Calculations on Mg2Si [Fm-3m] (-0.5% biaxial strain in the (110) plane) with LDA yield a strain energy per atom of 0.606 meV/atom and a half-trace of the in-plane stress tensor (compression negative) of -0.724 GPa.
Calculations on wurtzite silicon carbide (+3% equibiaxial strain in (10-10)) with GGA-PBE yield a strain energy per atom of 29.56 meV/atom and a half-trace of the in-plane stress tensor (compression negative) of 14.54 GPa.
Calculations on antiperovskite Sr3NSb ((111) biaxial strain, ε_∥ = +2.4%, ε_⊥ = 0) with LDA yield a strain energy per atom of 12.26 meV/atom and a half-trace of the in-plane stress tensor (compression negative) of 2.969 GPa.
With PET-MAD-S 1.6 (machine-learned potential), we obtain for zinc-blende aluminium phosphide [F-43m] (+2% equibiaxial strain in (001)) a strain energy per atom of 6.155 meV/atom and a half-trace of the in-plane stress tensor (compression negative) of 2.342 GPa.
Calculations on NiAs-type SnCu (-1.2% equibiaxial strain in (0001)) with SevenNet-l3i5 (machine-learned potential) yield a strain energy per atom of 1.827 meV/atom and a half-trace of the in-plane stress tensor (compression negative) of -1.267 GPa.
Calculations on layered LCO (-1.5% equibiaxial strain in (0001)) with GGA-PBEsol yield a strain energy per atom of 5.197 meV/atom and a half-trace of the in-plane stress tensor (compression negative) of -6.737 GPa.
Calculations on cubic BAs [F-43m] (+1.2% biaxial strain in the (111) plane) with PET-OMAD-S (machine-learned potential) yield a strain energy per atom of 4.101 meV/atom and a half-trace of the in-plane stress tensor (compression negative) of 3.892 GPa.
With GGA-PBEsol, we obtain for hexagonal InGaO3 [P6_3/mmc] (under uniaxial strain of +1.6% in the [0001] direction, other dimensions fixed) a strain energy per atom of 2.239 meV/atom and a σ (uniaxial, tension positive) of 4.264 GPa.
With EAM (force field), we obtain for D022 titanium trialuminide (+0.8% [001] uniaxial strain) (remark: doubtful: it relaxed to a cell whose proportions differ from the given one's by over 8%) a strain energy per atom of 0.269 meV/atom and a σ (uniaxial, tension positive) of 0.650 GPa.
With PBE+D3, we obtain for B2NP [Amm2] (-3% [100] uniaxial strain) a strain energy per atom of 14.02 meV/atom and a σ (uniaxial, tension positive) of -14.32 GPa.
Calculations on InAl2N3 [I-4m2] (-4.5% biaxial strain in the (001) plane) with optB88-vdW yield a strain energy per atom of 38.34 meV/atom and a half-trace of the in-plane stress tensor (compression negative) of -11.83 GPa.
Calculations on cooperite (platinum monosulfide) (+1.5% [001] uniaxial strain) with PET-OMAD-S (machine-learned potential) yield a strain energy per atom of 2.126 meV/atom and a σ (uniaxial, tension positive) of 2.346 GPa.
Calculations on BaCu2Se2 [I4/mmm] ((001) biaxial strain, ε_∥ = -1.5%, ε_⊥ = 0) with r²SCAN yield a strain energy per atom of 4.716 meV/atom and a half-trace of the in-plane stress tensor (compression negative) of -2.267 GPa.
With MEAM (force field), we obtain for cubic titanium monocarbide (-1.5% [111] uniaxial strain) a strain energy per atom of 2.531 meV/atom and a σ (uniaxial, tension positive) of -4.998 GPa.
Calculations on lutetium [P6_3/mmc] (-2% [0001] uniaxial strain) with PET-OMAD-S (machine-learned potential) yield a strain energy per atom of 3.068 meV/atom and a σ (uniaxial, tension positive) of -1.821 GPa.
With LDA, we obtain for NaCl-type calcium sulphide (-0.8% equibiaxial strain in (111)) a strain energy per atom of 1.140 meV/atom and a half-trace of the in-plane stress tensor (compression negative) of -1.018 GPa.
With MACE-MPA-0 (machine-learned potential), we obtain for rock-salt sodium bromide [Fm-3m] (-1% [001] uniaxial strain) a strain energy per atom of 0.308 meV/atom and a σ (uniaxial, tension positive) of -0.368 GPa.
Calculations on tetragonal PTO ((001) biaxial strain, ε_∥ = +2.4%, ε_⊥ = 0) with SevenNet-0 (machine-learned potential) (remark: doubtful: it relaxed to a cell whose proportions differ from the given one's by over 8%) yield a strain energy per atom of 11.22 meV/atom and a half-trace of the in-plane stress tensor (compression negative) of 5.007 GPa.
With LDA, we obtain for wurtzite Si0.5Ge0.5 [P6_3mc] (+3.6% equibiaxial strain in (0001)) a strain energy per atom of 33.26 meV/atom and a half-trace of the in-plane stress tensor (compression negative) of 6.651 GPa.
Calculations on 2H-tin(IV) sulfide [P-3m1] ((0001) biaxial strain, ε_∥ = +1%, ε_⊥ = 0) with r2SCAN+D3(BJ) yield a strain energy per atom of 2.023 meV/atom and a half-trace of the in-plane stress tensor (compression negative) of 1.653 GPa.
Calculations on zinc-blende beryllium sulphide (-1.5% [111] uniaxial strain) with GGA-PBE yield a strain energy per atom of 2.126 meV/atom and a σ (uniaxial, tension positive) of -2.905 GPa.
Calculations on B2AsSb [R3m] ((11-20) biaxial strain, ε_∥ = +4.5%, ε_⊥ = 0) with GGA-PBEsol yield a strain energy per atom of 56.06 meV/atom and a half-trace of the in-plane stress tensor (compression negative) of 11.47 GPa.
Calculations on α-GeTe [R3m] (-3% biaxial strain in the (0001) plane) with GGA-PBE yield a strain energy per atom of 14.47 meV/atom and a half-trace of the in-plane stress tensor (compression negative) of -2.789 GPa.
Calculations on rock-salt barium selenide (-0.5% [110] uniaxial strain) with PET-MAD-S 1.6 (machine-learned potential) yield a strain energy per atom of 0.137 meV/atom and a σ (uniaxial, tension positive) of -0.256 GPa.